When rhombohedral HgZn2S2Se in R3m is calculated with r2SCAN, the lattice parameter a is 3.954 Å and the lattice parameter c is 29.97 Å.